1. tetragonal CdSiP2 (space group I-42d), silicon-site lead, 1 in 8: DFT-PBEsol calculated widest band gap in the vicinity of the Fermi level 1.179 eV, calculated HOMO-LUMO energy gap ΔEHL 1.179 eV; vs measured: undoped CdSiP2 (chalcopyrite, I-42d): band gap = 2.2 eV (0 K)